C_Si defect near the SiO2/4H-SiC interface, polar-face model 3, a-SiO2/4H-SiC(0001) Si-face, interface 1, 1.7 Å into the a-SiO2, site bonded to 4 O
functional: HSE06
remark: one site in one model; one charge is only metastable; this method missed its lab check
E(0/-2) − E_V, with E_V of amorphous SiO2: 5.90 eV
(0/-2) charge transition level below the CBM of amorphous SiO2: 1.57 eV